First-principles data

At the r2SCAN level, cubic CuFe₃Ti₄ (#229) shows a magnetic moment of 0.05 μ_B/atom.

According to r2SCAN, tetragonal CuYbTeF (#129) has a magnetic moment of 0.00 μ_B/atom.

According to r2SCAN, tetragonal gallium niobate (#113) has a theoretical direct gap Eg^dir of 2.36 eV.

According to r2SCAN, hexagonal lithium calcium borate (#176) has a magnetic moment of 0.00 μ_B/atom.

At the r²SCAN+rVV10 level, triclinic AlLi₃S₃ (#1) shows a volume per atom of 18.1 Å³ per atom.

At the r2SCAN level, orthorhombic Pr₂LiS₂F₃ (#71) (remark: 4f levels left out) shows a theoretical band gap of 1.67 eV.

According to r2SCAN, Th4CN3 (Pm-3m) has a bulk modulus K of 177 GPa.

According to r²SCAN+U, tetragonal NiZnCs₂O₄ (#82) has a heat of formation of -1.23 eV/atom.